DFT results

## TaIrSi [Pnma], (110) surface, 9.7 Å film
r²SCAN results
specific surface energy: 2.9 J/m²

## V3Mo3Sb2 [R32], (10-10) surface, 4.1 Å film
r²SCAN results
specific surface energy: 1.8 J/m²